La$_{3}$YS$_{4}$ in Cmmm; DFT (r2SCAN); mean Bader effective charge Q$_{B}$ of La 1.54 e; mean Bader effective charge Q$_{B}$ of Y 1.81 e; mean Bader effective charge Q$_{B}$ of S -1.61 e
Zr$_{2}$NbGe$_{6}$ in C222; DFT (r2SCAN); mean Bader effective charge Q$_{B}$ of Zr 1.40 e; mean Bader effective charge Q$_{B}$ of Nb 0.94 e; mean Bader effective charge Q$_{B}$ of Ge -0.62 e
CuZn2In in P21/m; DFT (r2SCAN); mean Bader effective charge Q$_{B}$ of Cu -0.43 e; mean Bader effective charge Q$_{B}$ of Zn 0.05 e; mean Bader effective charge Q$_{B}$ of In 0.33 e
Pd3PtS4 in P42/m; DFT (r2SCAN); mean Bader effective charge Q$_{B}$ of Pd 0.39 e; mean Bader effective charge Q$_{B}$ of Pt 0.32 e; mean Bader effective charge Q$_{B}$ of S -0.38 e